First-principles data

According to DFT (r2SCAN), LaTiAlGe<sub>2</sub> [I-4m2] has a plasma frequency ω<sub>p</sub> of 2.06 eV, a root-mean-square Fermi velocity of 2.64 ×10⁵ m/s, an electrical resistivity times electron MFP of 34.2 ×10⁻¹⁶ Ω m², a minimum plasma frequency of 1.91 eV, a ħω_p (max) of 2.33 eV and a ρ × λ (best axis) of 29.4 ×10⁻¹⁶ Ω m².
According to r2SCAN+rVV10, InSn<sub>4</sub>Te<sub>5</sub> [R-3m] has a plasma frequency ω<sub>p</sub> of 3.17 eV, a root-mean-square Fermi velocity of 6.43 ×10⁵ m/s, an electrical resistivity times electron MFP of 35.5 ×10⁻¹⁶ Ω m², a minimum plasma frequency of 3.00 eV, a ħω_p (max) of 3.49 eV and a ρ × λ (best axis) of 32.4 ×10⁻¹⁶ Ω m².
According to DFT (r2SCAN), V8Sn [I4/mmm] has a plasma frequency ω<sub>p</sub> of 2.71 eV, a root-mean-square Fermi velocity of 2.05 ×10⁵ m/s, an electrical resistivity times electron MFP of 15.1 ×10⁻¹⁶ Ω m², a minimum plasma frequency of 1.93 eV, a ħω_p (max) of 3.81 eV and a ρ × λ (best axis) of 7.97 ×10⁻¹⁶ Ω m².
According to DFT (r2SCAN), Ba<sub>3</sub>Rh<sub>2</sub>Zn [P2<sub>1</sub>/c] has a plasma frequency ω<sub>p</sub> of 1.31 eV, a root-mean-square Fermi velocity of 2.61 ×10⁵ m/s, an electrical resistivity times electron MFP of 80.9 ×10⁻¹⁶ Ω m², a minimum plasma frequency of 1.05 eV, a ħω_p (max) of 1.65 eV and a ρ × λ (best axis) of 52.1 ×10⁻¹⁶ Ω m².
According to DFT (r2SCAN), Dy1 Ir2 Si2 [P4/nmm, No. 129] has a plasma frequency ω<sub>p</sub> of 4.18 eV, a root-mean-square Fermi velocity of 5.15 ×10⁵ m/s, an electrical resistivity times electron MFP of 15.5 ×10⁻¹⁶ Ω m², a minimum plasma frequency of 2.33 eV, a ħω_p (max) of 4.85 eV and a ρ × λ (best axis) of 11.8 ×10⁻¹⁶ Ω m².
According to DFT (r2SCAN), Ba<sub>2</sub>RhZn<sub>6</sub> [P-3m1] has a plasma frequency ω<sub>p</sub> of 4.15 eV, a root-mean-square Fermi velocity of 5.78 ×10⁵ m/s, an electrical resistivity times electron MFP of 17.3 ×10⁻¹⁶ Ω m², a minimum plasma frequency of 3.91 eV, a ħω_p (max) of 4.60 eV and a ρ × λ (best axis) of 14.2 ×10⁻¹⁶ Ω m².
According to DFT (r2SCAN), VFeRu<sub>3</sub> [P-1] has a plasma frequency ω<sub>p</sub> of 2.72 eV, a root-mean-square Fermi velocity of 2.12 ×10⁵ m/s, an electrical resistivity times electron MFP of 15.7 ×10⁻¹⁶ Ω m², a minimum plasma frequency of 2.25 eV, a ħω_p (max) of 3.09 eV and a ρ × λ (best axis) of 12.3 ×10⁻¹⁶ Ω m².
According to DFT (r2SCAN), Ni<sub>3</sub>Pt [Pmmn] has a plasma frequency ω<sub>p</sub> of 5.36 eV, a root-mean-square Fermi velocity of 3.31 ×10⁵ m/s, an electrical resistivity times electron MFP of 8.00 ×10⁻¹⁶ Ω m², a minimum plasma frequency of 4.85 eV, a ħω_p (max) of 5.68 eV and a ρ × λ (best axis) of 5.99 ×10⁻¹⁶ Ω m².